Computed values

We ran PBEsol on r²SCAN geometries on Fe diffusion via vacancies in TaN (tantalum(III) nitride) in P-6m2 (on the Ta sublattice, in a pair with one Ta vacancy) (remark: the same calculation in r2SCAN missed its lab check) and found that its activation energy of diffusion at a fixed vacancy concentration is 2.86 eV.